{"compound": "ZnCdS2", "space_group": "P-4m2, no. 115", "system": "-1.5% (001) biaxial strain", "method": "PBE", "lowest optical phonon at the zone centre (negative if imaginary) [cm⁻¹]": 59.49, "mean electronic relative permittivity": 6.124, "long-wavelength refractive index (mean over directions)": 2.475}
{"compound": "HfZrSe4", "system": "sheet", "method": "r2SCAN", "ionization energy [eV]": 5.81}
{"compound": "SnSiC2", "space_group": "P3m1", "system": "-3% uniaxial strain along [0001]", "method": "PBEsol", "hole mass (harmonic mean over directions) [m_e]": 0.489, "energy relative to the unstrained cell [meV/atom]": 15.33, "uniaxial stress, positive in tension [GPa]": -12.31}
{"compound": "zinc germanium nitride (ZnGeN2)", "space_group": "R3m, no. 160", "method": "PET-OMat-S (machine-learned potential)", "shear modulus (Hill average) [GPa]": 78.48, "Young's modulus (Hill average) [GPa]": 198.8, "elastic constant C11 [GPa]": 265.9, "elastic constant C12 [GPa]": 94.71, "elastic constant C13 [GPa]": 66.41, "elastic constant C33 [GPa]": 288.9}
{"compound": "Sn3CGe2", "space_group": "P3m1, no. 156", "method": "PBE", "shear modulus (Hill average) [GPa]": 31.24, "Young's modulus (Hill average) [GPa]": 78.99, "elastic constant C11 [GPa]": 95.57, "elastic constant C12 [GPa]": 36.67, "elastic constant C13 [GPa]": 29.20, "elastic constant C33 [GPa]": 122.2}
{"compound": "BAlAsSb", "space_group": "Pm", "method": "SevenNet-0 (machine-learned potential)", "volume [Å³ per atom]": 20.6}
{"compound": "GeSc2SeTe3", "space_group": "Imm2, no. 44", "method": "MACE-MPA-0 (machine-learned potential)", "volume [Å³ per atom]": 28.6}
{"compound": "AlSc5N6", "space_group": "P-6m2, no. 187", "method": "PET-OMAD-S+D3(BJ) (machine-learned potential)", "volume [Å³ per atom]": 12.4}